| crystal | symmetry | functional | result |
|---|---|---|---|
| LaPt2Ga2 | I4/mmm | DFT-r2SCAN | electrons per atom (filled shells, La 5d) 2.0; band centre from the Fermi level (filled shells, La 5d) -2.71 eV; electrons per atom (filled shells, La 4f) 0.2; band centre from the Fermi level (filled shells, La 4f) -2.15 eV; electrons per atom (filled shells, Pt 5d) 8.9; band centre from the Fermi level (filled shells, Pt 5d) -3.57 eV |
| tetragonal AlAu2EuSi | P4/nmm | DFT-r2SCAN | electrons per atom (filled shells, Eu 5d) 1.9; band centre from the Fermi level (filled shells, Eu 5d) -3.10 eV; electrons per atom (filled shells, Eu 4f) 6.8; band centre from the Fermi level (filled shells, Eu 4f) -0.36 eV; electrons per atom (filled shells, Au 5d) 9.5; band centre from the Fermi level (filled shells, Au 5d) -5.51 eV |
| orthorhombic In3Ir2ZrY2 | Amm2 | DFT-r2SCAN | electrons per atom (filled shells, In 5s) 1.1; band centre from the Fermi level (filled shells, In 5s) -5.84 eV; electrons per atom (filled shells, In 5p) 2.2; band centre from the Fermi level (filled shells, In 5p) -2.63 eV |
| tetragonal Bi4Ag3SrBa2 | P-4m2 | r²SCAN+rVV10 | electrons per atom (filled shells, Ba 5p) 6.0; band centre from the Fermi level (filled shells, Ba 5p) -14.25 eV; electrons per atom (filled shells, Ag 4d) 9.9; band centre from the Fermi level (filled shells, Ag 4d) -4.86 eV; electrons per atom (filled shells, Bi 6s) 1.8; band centre from the Fermi level (filled shells, Bi 6s) -10.85 eV |
| Hf4InSn | Cmmm | DFT-r2SCAN | electrons per atom (filled shells, Sn 5s) 1.3; band centre from the Fermi level (filled shells, Sn 5s) -8.08 eV; electrons per atom (filled shells, Sn 5p) 2.9; band centre from the Fermi level (filled shells, Sn 5p) -3.35 eV |
| HfZr2In | P4/mmm | DFT-r2SCAN | electrons per atom (filled shells, Hf 5d) 3.0; band centre from the Fermi level (filled shells, Hf 5d) -1.46 eV; electrons per atom (filled shells, Zr 4d) 3.1; band centre from the Fermi level (filled shells, Zr 4d) -1.46 eV; electrons per atom (filled shells, In 5s) 1.1; band centre from the Fermi level (filled shells, In 5s) -6.37 eV |
| rhombohedral ZnBa2SbO6 | R-3m | DFT-r2SCAN | electrons per atom (filled shells, Sb 5p) 1.1; band centre from the valence band top (filled shells, Sb 5p) -4.00 eV; electrons per atom (filled shells, O 2p) 5.2; band centre from the valence band top (filled shells, O 2p) -1.81 eV |
| cubic SrKB12 | Fm-3m | DFT-r2SCAN | electrons per atom (filled shells, K 3p) 6.0; band centre from the Fermi level (filled shells, K 3p) -12.71 eV; electrons per atom (filled shells, B 2p) 2.5; band centre from the Fermi level (filled shells, B 2p) -3.66 eV |
| AuNb2Te4 | P3m1 | r²SCAN+rVV10 | electrons per atom (filled shells, Te 5p) 4.2; band centre from the Fermi level (filled shells, Te 5p) -3.15 eV |
| tetragonal Ga2IrRhCa | P4/nmm | DFT-r2SCAN | electrons per atom (filled shells, Rh 4d) 8.5; band centre from the Fermi level (filled shells, Rh 4d) -2.16 eV; electrons per atom (filled shells, Ir 5d) 8.3; band centre from the Fermi level (filled shells, Ir 5d) -2.50 eV; electrons per atom (filled shells, Ga 4s) 1.2; band centre from the Fermi level (filled shells, Ga 4s) -6.85 eV |
| monoclinic C5H4O2N2 | P2_1/m | r²SCAN+rVV10 | electrons per atom (filled shells, N 2p) 3.7; band centre from the valence band top (filled shells, N 2p) -3.72 eV |
| hexagonal TiZrCSe | P-6m2 | DFT-r2SCAN | electrons per atom (filled shells, Zr 4d) 3.0; band centre from the Fermi level (filled shells, Zr 4d) -3.48 eV; electrons per atom (filled shells, Ti 3d) 2.8; band centre from the Fermi level (filled shells, Ti 3d) -2.86 eV; electrons per atom (filled shells, C 2p) 3.4; band centre from the Fermi level (filled shells, C 2p) -3.48 eV |
| NiSb3 | Im-3 | DFT-r2SCAN | electrons per atom (filled shells, Ni 3d) 8.9; band centre from the Fermi level (filled shells, Ni 3d) -2.65 eV; electrons per atom (filled shells, Sb 5s) 1.8; band centre from the Fermi level (filled shells, Sb 5s) -9.66 eV; electrons per atom (filled shells, Sb 5p) 3.3; band centre from the Fermi level (filled shells, Sb 5p) -3.59 eV |
| C4H8N10O6 | P21/c | r²SCAN+rVV10 | electrons per atom (filled shells, N 2p) 3.0; band centre from the valence band top (filled shells, N 2p) -5.32 eV |
| NiScTeO6 | P42nm | r²SCAN+U | electrons per atom (filled shells, Te 5p) 1.2; band centre from the valence band top (filled shells, Te 5p) -5.73 eV; electrons per atom (filled shells, O 2p) 5.0; band centre from the valence band top (filled shells, O 2p) -2.78 eV |
| Ag6MgBr8 | Fm-3m | r²SCAN+rVV10 | electrons per atom (filled shells, Ag 4d) 9.9; band centre from the valence band top (filled shells, Ag 4d) -2.66 eV; electrons per atom (filled shells, Br 4p) 5.6; band centre from the valence band top (filled shells, Br 4p) -3.18 eV |